Computed values

1. Ti2Mo3 (C2/m), (100) face, 6.3 Å film: DFT (r2SCAN) surface energy σ 2.5 J m⁻²
2. SrSnS2 (Pmn21), (110) face, 11.7 Å film: hybrid DFT (HSE06) (remark: doubtful: it includes the strain energy of another functional's geometry) surface energy σ 0.6 J m⁻²
3. cotunnite PbCl2 (Pnma), (001) surface, 14.9 Å film: DFT (LDA) (remark: doubtful: it includes the strain energy of another functional's geometry) surface energy σ 0.4 J m⁻²
4. Li2RaGeSe4 (I-42m), (100) face, 7.0 Å film: PET-MAD-S 1.6 (machine-learned potential) surface energy σ 0.4 J m⁻²
5. Sc2ZrPd (P4/mmm), (110) face, 11.6 Å film: TM (remark: doubtful: it includes the strain energy of another functional's geometry) surface energy σ 1.6 J m⁻²
6. IrRhCoCu (P3m1), (11-20) face, 6.6 Å film: DFT (r2SCAN) (remark: doubtful) surface energy σ 2.4 J m⁻²
7. Sc6GeSe2S3 (C2/m), (010) surface, 16.8 Å film: HSEsol (remark: doubtful: it includes the strain energy of another functional's geometry) surface energy σ 1.0 J m⁻²
8. LaY2In (I-4m2), (100) face, 4.8 Å film: DFT (PBEsol) surface energy σ 0.9 J m⁻²
9. PdAu4In (C2/m), (100) face, 8.7 Å film: DFT (LDA) (remark: doubtful: it includes the strain energy of another functional's geometry) surface energy σ 1.7 J m⁻²
10. HfZrC (P3m1), (11-20) face, 4.9 Å film: SevenNet-l3i5 (machine-learned potential) surface energy σ 1.9 J m⁻²
11. zinc metastannate (Pnc2), (010) face, 7.8 Å film: DFT (PBEsol) surface energy σ 1.2 J m⁻²
12. LaCu2P2 (I4/mmm), (100) surface, 5.8 Å film: DFT (LDA) (remark: doubtful: it includes the strain energy of another functional's geometry) surface energy σ 1.5 J m⁻²
13. In5As2Sb3 (C2/m), (100) face, 11.9 Å film: DFT (r2SCAN) (remark: doubtful: it includes the strain energy of another functional's geometry) surface energy σ 0.5 J m⁻²
14. NiAs-type palladium monotelluride, (10-10) face, 10.8 Å film: WC (remark: doubtful: it includes the strain energy of another functional's geometry) surface energy σ 0.6 J m⁻²
15. SrPdGa2 (R-3m), (11-20) face, 6.5 Å film: DFT (PBEsol) surface energy σ 1.0 J m⁻²
16. CaPtGa (P-6m2), (11-20) face, 6.4 Å film: r2SCAN+SOC (remark: doubtful: it includes the strain energy of another functional's geometry) surface energy σ 1.2 J m⁻²
17. thallium nickelate (Pnma), (001) face, 5.2 Å film: HISS (remark: doubtful: it includes the strain energy of another functional's geometry) surface energy σ 0.9 J m⁻²
18. MgCdZn3Te5 (Cm), (010) face, 4.4 Å film: DFT (r2SCAN) surface energy σ 0.3 J m⁻²
19. Nb3Al2C (P4132), (001) face, 7.1 Å film: DFT (LDA) (remark: doubtful: it includes the strain energy of another functional's geometry) surface energy σ 2.9 J m⁻²
20. BaZnSn2 (Cmcm), (001) surface, 4.7 Å film: DFT (PBEsol) surface energy σ 0.7 J m⁻²
21. Ba2CaBiO6 (R-3), (11-20) face, 9.2 Å film: r2SCAN+D3(BJ) surface energy σ 1.1 J m⁻²
22. HfTa4Si3 (I4/mcm), (101) face, 4.5 Å film: hybrid DFT (HSE06) (remark: doubtful: it includes the strain energy of another functional's geometry) surface energy σ 2.1 J m⁻²
23. silver gallium oxide (Pna21), (100) face, 8.2 Å film: hybrid DFT (HSE06) surface energy σ 0.9 J m⁻²
24. Ag2HgGeSe3Te (Cm), (010) surface, 12.6 Å film: DFT (LDA) (remark: doubtful: it includes the strain energy of another functional's geometry) surface energy σ 0.4 J m⁻²
25. InSn2Se4 (I-42d), (110) surface, 10.4 Å film: hybrid DFT (HSE06) (remark: doubtful: it includes the strain energy of another functional's geometry) surface energy σ 0.3 J m⁻²
26. potassium chromium disulfide (P-3m1), (11-20) face, 3.6 Å film: mBEEF (remark: doubtful: it includes the strain energy of another functional's geometry) surface energy σ 0.4 J m⁻²
27. CoAg2Al2 (R3m), (11-20) face, 4.2 Å film: DFT (PBEsol) surface energy σ 1.4 J m⁻²
28. Co3Si (Cmcm), (001) face, 10.9 Å film: DFT (r2SCAN) surface energy σ 2.4 J m⁻²
29. CdHg3Se2Te2 (R3m), (11-20) face, 11.2 Å film: DFT (PBEsol) surface energy σ 0.2 J m⁻²
30. ScTaCo2Bi2 (Pmn21), (100) face, 6.4 Å film: DFT (LDA) (remark: doubtful: it includes the strain energy of another functional's geometry) surface energy σ 1.8 J m⁻²
31. W7Ag (Cmmm), (100) face, 7.9 Å film: hybrid DFT (HSE06) (remark: doubtful: it includes the strain energy of another functional's geometry) surface energy σ 3.6 J m⁻²
32. La2YSb2 (P4/mbm), (101) face, 7.7 Å film: PET-OMat-S (machine-learned potential) surface energy σ 1.0 J m⁻²